First-principles data

1. rutile TiO2, (111) film clamped to the lattice of WO2, space group C2/c, the ideal rutile cell's axes a ≤ b, single domain at 0 K and fixed strain: DFT-PBEsol (remark: the same calculation in r2SCAN+rVV10 missed its lab check; undoped rutile TiO2 comes out much too soft) isotropic average of the static dielectric tensor 105, static k value in the film thickness direction 109, ε_a(0) 81.6, static ε_r along b 81.6, static relative permittivity along the c axis 151
2. zincblende boron phosphide, Co substituting for B (Co_B), q = +1, 1 unpaired spin, defect density 1e20 cm⁻³, without phonon-carrier scattering: PBEsol (partly with r2SCAN force constants) + T-matrix and Boltzmann transport (remark: the same calculation in r2SCAN missed its lab check on dopants that give free carriers; leaves out scattering by the defect's spin or reorientation; rough, as its spin state depends on the k-points) relative reduction in κ_ph (300 K) 80 %, additional thermal resistivity at 300 K 8.1 m K/kW